First-principles data

With TASK, we obtain for an O vacancy with added F near the interface of SiO2 on 4H-SiC(11-20) (0.6 Å into the amorphous SiO2 from interface 1) (remark: one site in one model; shallow levels aren't counted) a stable charge with the Fermi level at the VBM of 4H-SiC of 1 e and a stable charge with the Fermi level at the CBM of 4H-SiC of -1 e.